{"formula": "tetragonal RbMg4Sb3", "sg": "P4/mmm", "xc": "r2SCAN+rVV10", "heat of formation [eV/atom]": -0.60}
{"formula": "rhombohedral YAgO2", "sg": "R-3m", "case": "temperature: 300, grain: 20, mass of: Ag, mass: 63.5", "xc": "Boltzmann equation in r2SCAN, with Ag's mass set to 63.5", "coherence fraction κC/(κP + κC) at 300 K from r2SCAN BTE calculations with one element's mass modified [%]": 1, "4-phonon to total scattering rate ratio τ_4ph⁻¹/τ_tot⁻¹ for heat-carrying modes with one element's mass rescaled (phonon BTE, r2SCAN, 300 K) [%]": 25, "Λ50 at 300 K (phonon BTE, r2SCAN, mass of one element changed) [nm]": 87.6, "mean LTC at 300 K and 20 nm grain size from BTE calculations with the r2SCAN meta-GGA after changing one element's atomic mass [W/m-K]": 4.88}
{"formula": "orthorhombic K2CuNbS4", "sg": "Fddd", "xc": "r2SCAN+rVV10", "net magnetic moment μ [μ_B/atom]": 0.00}
{"formula": "rhombohedral NaRhO2", "sg": "R-3m", "case": "temperature: 300", "xc": "Boltzmann equation in PET-MAD, on a structure that the potential relaxed and DFT didn't", "average κL at 300 K (MLIP, BTE) [W/m-K]": 37.27, "largest eigenvalue of the κl tensor at 300 K (MLIP + BTE) [W/m-K]": 50.77, "κL along the lowest-κ direction at 300 K (MLIP, BTE) [W/m-K]": 10.27, "anisotropy factor κ_lat(max)/κ_lat(min) at T = 300 K from the BTE with MLIP force constants": 4.95, "direction-averaged LTC in the isotopically pure limit at 300 K (MLP-based phonon BTE) [W/m-K]": 37.29, "MLIP-BTE average phonon linewidth normalized by frequency at 300 K [%]": 1.2}